We ran AM05 on an Al-for-Sn substitution (Al_Sn) in TiRuIrSn (No. 119) (1 in 8) and found that its density of states within about 0.4 eV of the Fermi energy is 0.401 states/eV per atom.

We ran DFT-HSE06 on a P-for-Sn substitution (P_Sn) (next to 2 Ge and 2 Sn) in ordered Sn0.5Ge0.25Si0.25 (No. 24) (1 in 16) (remark: doubtful: it includes the strain energy of another functional's geometry) and found that its substitution energy is 0.67 eV.

We ran DFT-PBEsol on NaCl-type UBi and found that its a is 6.242 angstrom, its ρ_calc is 12.21 g/cc, its average nearest-neighbour interatomic distance is 3.121 angstrom and its average nearest-neighbor distance around U (CN = 6) is 3.121 angstrom. In experiments on it, a = 6.4 Å (NaCl type, x-ray diffraction) and the density is 11.52 g/cm³ (sodium chloride structure).

We ran DFT-r2SCAN on a substitutional Cu dopant (Cu_Au) in hcp Au (No. 194) (1 in 36) (remark: doubtful: the k-mesh, or the interpolation on it, may be too coarse) and found that its a is 2.877 angstrom and its cell parameter along the c axis is 4.886 angstrom.

We ran r²SCAN+rVV10 on Pd substituting for Pt (site 3 of 4) in HfPt9Zn2 (P4/mmm) (1 in 18) and found that its substitution energy is 0.09 eV.

We ran r²SCAN+D3(BJ) on Ag2SiSTe2 (No. 36) and found that its harmonic average of the effective mass of holes over crystal directions is 0.691 mₑ and its median photon energy of the optical transitions is 4.022 eV.

We ran rev-vdW-DF2 on the (001) surface of Au5Ag2 (No. 15) (11.2 Å film) and found that its work function is 5.08 eV.

We ran DFT-r2SCAN on a Ti-for-Ta substitution (Ti_Ta) (site 1 of 2) in Ta2NbVO10 (No. 38) (1 in 4) and found that its a is 7.034 angstrom, its unit-cell parameter b is 7.033 angstrom, its cell parameter along the c axis is 9.271 angstrom, its ⟨d⟩ from the doped site to its 5 NNs is 1.902 angstrom and its change in cell volume per atom is 0.689 %.

We ran DFT-PBEsol on a Se-for-O substitution (Se_O) (4-fold site) in Mg2BiPO6 (No. 63) (1 in 24) and found that its substitution energy is 4.48 eV.

We ran DFT-PBEsol on W substituting for Mo (site 2 of 4) in Mo2Ru3Co2 (P3m1) (25% W) and found that its a is 2.691 angstrom, its cell parameter along the c axis is 29.49 angstrom, its ⟨d⟩ from the doped site to its 12 NNs is 2.746 angstrom and its change in cell volume per atom is 0.335 %.

When CrPO5 (P4/n) is calculated with r²SCAN+rVV10 (remark: doubtful), the computed energy band gap is 1.61 eV.

We ran DFT-PBEsol on Li4GeO4 (No. 63) and found that its direction-averaged optical dielectric constant is 2.995 and its direction-averaged n(0) is 1.731.

When a Ga-for-Pt substitution (Ga_Pt) in CoPtGe4 (No. 166) (1 in 4) is calculated with DFT (LDA), the density of states within about 0.4 eV of the Fermi energy is 0.399 states/eV per atom.

We ran HSEsol on an Al-for-C substitution (Al_C) in Sn2Si5C (No. 6) (1 in 4) and found that its density of states within about 0.4 eV of the Fermi energy is 0.122 states/eV per atom.

We ran r²SCAN+D3(BJ) on a neutral I vacancy (site 2 of 2) in SnI2O6F2 (P21) (44-atom cell) and found that its average displacement of first-nearest-neighbor atoms away from the defect site is -0.585 angstrom and its maximum host-atom displacement is 1.698 angstrom.

We ran HSEsol on the (100) surface of In2GaAs2Sb (No. 119) (8.6 Å film) and found that its CBM depth below vacuum is 3.88 eV.

We ran DFT-r2SCAN on the (11-20) surface of HCoOCl (P63mc) (6.6 Å film) and found that its computed energy band gap is 1.50 eV.

When Ge substituting for Zn in zinc-blende ZnS (F-43m) (1 in 16) is calculated with DFT-HSE06, the computed largest energy gap near the Fermi level is 2.223 eV and the computed occupied-unoccupied gap is 2.223 eV. When undoped ZnS (cubic, F-43m) is measured, the band gap is 3.68 eV (298 K).

When the (110) surface of Zr4FeAg (No. 124) (9.2 Å film) is calculated with DFT-r2SCAN, the work function is 3.18 eV.

We ran SevenNet-l3i5 (machine-learned potential) on Sc3Zn2Ga (No. 123) and found that its G_VRH is 23.72 GPa, its Hill-averaged Young's modulus is 64.12 GPa, its second-order elastic constant C11 is 89.32 GPa, its second-order elastic constant C12 is 64.32 GPa, its second-order elastic constant C13 is 62.25 GPa and its second-order elastic constant C33 is 91.27 GPa.

We ran DFT-PBEsol on Ga2SSe2 (No. 8) and found that its heat of formation is -0.59 eV atom⁻¹.

When the (001) surface of Zr4CuSe4S4 (No. 216) (5.2 Å film) is calculated with DFT-HSE06, the computed energy band gap is 0.00 eV.

We ran HISS on the (100) surface of MgLa2Y (C2/m) (5.2 Å film) and found that its density of states within about 0.2 eV of the Fermi energy is 1.139 states/eV per atom.

We ran optB88-vdW on an In-for-Al substitution (In_Al) (site 1 of 2) in Co2NiCuAl4 (No. 38) (1 in 16) and found that its density of states within about 0.4 eV of the Fermi energy is 0.503 states/eV per atom.

When Fe5Pt2PdNi2 (No. 123) is calculated with PET-OMat-S (machine-learned potential), the lowest q = 0 optical phonon frequency ν_opt (minus sign if imaginary) is 52.00 cm-1.

When CdAlAsS (No. 160) is calculated with SevenNet-0 (machine-learned potential), the average volume per atom is 24.4 Å3/atom.

When Cd substituting for Sc in ScIn2AlN4 (Amm2) (1 in 4) is calculated with r²SCAN+D3(BJ), the total magnetic moment per cell is 1 μB and the largest single-site spin moment (m_max) is 0.240 μB.

We ran PET-OMAD-S (machine-learned potential) on Al6P2As3Sb (No. 25) and found that its bulk modulus K is 68 GPa.

We ran DFT (LDA) on Tl5Te3 (No. 140) and found that its density of states within about 0.4 eV of the Fermi energy is 0.445 states/eV per atom.

We ran rev-vdW-DF2 on a Ge-for-Si substitution (Ge_Si) in Sr2RuRhSi2 (No. 115) (25% Ge) and found that its density of states within about 0.4 eV of the Fermi energy is 0.533 states/eV per atom.

When a Sn-for-Si substitution (Sn_Si) (site 2 of 3) in CoSi4 (No. 152) (1 in 24) is calculated with DFT (LDA) (remark: doubtful: it includes the strain energy of another functional's geometry), the substitution energy is 0.82 eV.

When a neutral P-on-Co antisite (P_Co) in LiCoPO4 (No. 15) (42-atom cell) is calculated with PBEsol0, the computed occupied-unoccupied gap is 1.190 eV, the total magnetic moment per cell is 14 μB and the largest single-site spin moment (m_max) is 2.696 μB.